Computed values

## Pt8Fe, (100)-oriented slab, ~8 Å slab cut parallel to {110} of the cubic parent structure, with Ag occupying the outermost Pt sites
PBEsol+DMFT results
largest long-lived d-shell local moment in the paramagnetic state: 2.923 Bohr magnetons
maximum equal-time d-shell moment: 3.047 Bohr magnetons

## GaCr4(1 0 0) surface (I4/m, no. 87), thickness t = 9.5 Å
r²SCAN results
remark: doubtful
calculated electronic band gap: 0.00 eV

## In6P3As2Sb (P1, no. 1), neutral antisite Sb on the P sublattice (site 3 of 3), vs. pure elements, 36 atoms/cell
HSE results
remark: doubtful: it includes the strain energy of another functional's geometry
formation enthalpy: 0.27 eV

## TiZrN(0 0 1) surface (C2/m, no. 12), thickness t = 14.8 Å
HSE results
WF: 3.76 eV